Simulation summary

HSE06 on r2SCAN geometries run on amorphous Ga-Zn oxide (Ga:Zn = 1:1), O atom (bonded to 1 Ga and 3 Zn; 3.13 Å from the defect) at an O vacancy (charge 0; the missing O was bonded to 1 Ga and 3 Zn; nearest metals Zn at 1.5 Å, Zn at 1.6 Å, Zn at 1.9 Å, Ga at 1.9 Å and Zn at 3.7 Å) (remark: such values missed their lab check; a learned potential made the glass) finished: ¹⁷O QCC (C_Q) = 1.46 MHz
r2SCAN with semicore states run on amorphous InGaO_x (In/Ga = 2/1), O atom (bonded to 2 In and 1 Ga at 1.83 to 2.20 Å), defect-free, quenched sample 3 (remark: such values missed their lab check; a learned potential made the glass; the sign means little, as η is near 1) finished: ¹⁷O QCC (C_Q) = -4.44 MHz
LAK on r2SCAN geometries run on amorphous In-Ga-Zn oxide (In:Ga:Zn = 3:1:1), O atom (bonded to 4 In; 2.66 Å from the defect) at an O vacancy holding two H (charge 0; as two H on metals; the missing O was bonded to 4 In; nearest metals In at 2.1 Å, In at 2.2 Å, In at 2.4 Å, In at 2.6 Å and In at 3.8 Å) (remark: such values missed their lab check; a learned potential made the glass; the structure isn't a minimum in HSE06) finished: ¹⁷O QCC (C_Q) = 3.41 MHz
r²SCAN run on amorphous InZnO_x (In/Zn = 1/3), O atom (bonded to 1 In and 3 Zn; 3.13 Å from the defect) at interstitial H (charge +1; as a hydroxyl; nearest metals Zn at 2.4 Å, Zn at 2.4 Å, Zn at 2.5 Å, Zn at 2.5 Å and In at 3.0 Å) (remark: such values missed their lab check; a learned potential made the glass; includes a lasting rearrangement of the glass) finished: ¹⁷O QCC (C_Q) = -1.46 MHz, electric field gradient asymmetry parameter = 0.52
HSE06 on r2SCAN geometries run on amorphous InGaO_x (In/Ga = 1/1), O atom (bonded to 2 In and 2 Ga; 2.52 Å from the defect) at an O vacancy holding two H (charge +2; as one H on metal and a hydroxyl; the missing O was bonded to 3 In and 1 Ga; nearest metals In at 2.0 Å, In at 2.2 Å, Ga at 2.4 Å, In at 2.8 Å and In at 3.8 Å) (remark: such values missed their lab check; a learned potential made the glass) finished: ¹⁷O QCC (C_Q) = -3.14 MHz
r2SCAN with semicore states run on amorphous InZnO_x (In/Zn = 2/1), O atom (bonded to 4 In at 2.05 to 2.23 Å), defect-free, quenched sample 8 (remark: such values missed their lab check; a learned potential made the glass; the sign means little, as η is near 1) finished: ¹⁷O QCC (C_Q) = 1.84 MHz
LAK on r2SCAN geometries run on amorphous GaZnO_x (Ga/Zn = 2/1), O atom (bonded to 2 Ga and 1 Zn; 3.66 Å from the defect) at an O vacancy holding one H (charge +1; as H on metal; the missing O was bonded to 3 Ga; nearest metals Ga at 1.6 Å, Ga at 2.7 Å, Ga at 3.2 Å, Ga at 3.4 Å and Zn at 3.4 Å) (remark: such values missed their lab check; a learned potential made the glass; the sign means little, as η is near 1) finished: ¹⁷O QCC (C_Q) = -4.34 MHz
HSE06 on r2SCAN geometries run on amorphous In-Ga oxide (In:Ga = 1:2), O atom (bonded to 2 In and 1 Ga; 3.72 Å from the defect) at an O vacancy (charge 0; the missing O was bonded to 1 In and 2 Ga; nearest metals In at 1.7 Å, Ga at 1.8 Å, Ga at 2.8 Å, Ga at 3.1 Å and In at 3.3 Å) (remark: such values missed their lab check; a learned potential made the glass; includes a lasting rearrangement of the glass) finished: ¹⁷O QCC (C_Q) = 6.14 MHz